DFT results

Q: What does DFT (r2SCAN) give for a defect pair of an O vacancy defect and a Ca-for-Hf substitution (Vac_O–Ca_Hf) in monoclinic hafnium oxide [P2_1/c] (3-coordinate O site, mean O–Hf bond length 2.08 Å, spin-only moments 0 μB (charge +2) and 1 μB (charge +1), charge +1 in a higher-lying local minimum) (remark: one charge is never the lowest (negative U); one vibration describes it poorly; from an extrapolated curve; such values missed their lab check)?
A: The Huang Rhys factor (charge +2, from the geometry of charge +1) is 55.